Simulation summary

4H-Ge [P63/mmc], started as P63/mmc | GFN1-xTB (tight binding) | energy relative to the lonsdaleite structure: -3.37 meV/atom
β-tin Si [No. 141] | MACE-MPA-0 (machine-learned potential) | energy relative to the lonsdaleite structure: 286.4 meV/atom